| Compound | Symmetry | Case | Theory | Remark | Result |
|---|---|---|---|---|---|
| purple plague | Fm-3m | random vacancies on the Al sublattice, Al-site fraction 9%, overall site fraction 5.8/100 | PBEsol | - | density of states at the Fermi level 0.33 states/(eV atom) |
| nickel disilicide | Fm-3m | O atoms randomly occupying interstitial sites, N$_{defects}$/N$_{sites}$ = 12.1/100 | PBEsol | many defects may have changed form on relaxing; not fully relaxed | density of states at the Fermi level 0.26 states/(eV atom) |
| NiAl | Pm-3m | randomly placed interstitial N atoms, 11.8 per 100 lattice sites | PBEsol | - | density of states at the Fermi level 0.36 states/(eV atom) |
| molybdenum phosphide | P-6m2 | suspended (0001)-oriented film, 1.11 nm in thickness,, 7 atomic layers, Mo-terminated on both sides, ordered H adlayer of 5.5 atoms/nm² on the top surface | PBEsol on rescaled r2SCAN geometries | - | density of states at the Fermi level (per atom of the conductor) 0.934 states/(eV atom) |
| Nb | Im-3m | free-standing 2.35 nm thick (110) film, 10 atomic layers | PBEsol on rescaled r2SCAN geometries | - | density of states at the Fermi level 1.40 states/(eV atom) |
| palladium silicide | P-62m | random vacancies on the Pd sublattice, Pd-site fraction 9%, overall site fraction 5.8/100 | LDA on PBEsol geometries | a cell changed shape, which a film might not allow | density of states at the Fermi level 0.21 states/(eV atom) |
| rhodium aluminide | Pm-3m | isolated [111] nanowire with a diameter of 1.55 nm, made, 74 atoms per unit cell, composition Al$_{37}$Rh$_{37}$ | PBEsol on rescaled r2SCAN geometries | a slightly lower magnetic state may exist | density of states at the Fermi level 0.720 states/(eV atom) |
| iridium | Fm-3m | isolated [100] nanowire with a diameter of 0.43 nm, made, 4-atom repeat unit | PBEsol on rescaled r2SCAN geometries | - | density of states at the Fermi level 2.10 states/(eV atom) |
| platinum | Fm-3m | suspended (111)-oriented film, 1.36 nm in thickness,, thickness of 6 atomic planes | r2SCAN on rescaled PBEsol geometries | - | density of states at the Fermi level 1.89 states/(eV atom) |
| hafnium nitride | Fm-3m | random substitution of hafnium by tantalum, Hf-site fraction 6%, overall site fraction 2.9/100 | LDA on PBEsol geometries | - | density of states at the Fermi level 0.28 states/(eV atom) |
| tantalum nitride | P-6m2 | isolated [0001] nanowire with a diameter of 0.87 nm, made, 16 atoms per unit cell, composition Ta$_8$N$_8$ | r²SCAN | magnetic here, unlike the bulk, perhaps spuriously; another spin state competes | density of states at the Fermi level 0.182 states/(eV atom) |
| ruthenium aluminide | Pm-3m | random substitution of ruthenium by aluminum, Ru-site fraction 12%, overall site fraction 6.1/100 | r2SCAN on PBEsol geometries | - | density of states at the Fermi level 0.51 states/(eV atom) |
| ruthenium | P6$_3$/mmc | suspended (0001)-oriented film, 1.07 nm in thickness,, thickness: 5 atomic layers, adsorbate: N (ordered, top side only), coverage: 7.9 atoms/nm² | r²SCAN | - | density of states at the Fermi level (per atom of the conductor) 0.997 states/(eV atom) |
| OsAl | Pm-3m | randomly placed Al vacancies, 6.1 per 100 lattice sites, or 12% of the Al sites | r2SCAN on PBEsol geometries | - | density of states at the Fermi level 0.66 states/(eV atom) |
| amorphous solid Cu$_{50}$Si$_{50}$ | - | melt-quench model | r2SCAN on PBEsol geometries | a learned potential made the glass | density of states at the Fermi level 0.26 states/(eV atom) |
| tantalum | Im-3m | isolated [110] nanowire with a diameter of 1.09 nm, made, 24-atom repeat unit | PBEsol on rescaled r2SCAN geometries | functionals differ widely on its moments | density of states at the Fermi level 1.14 states/(eV atom) |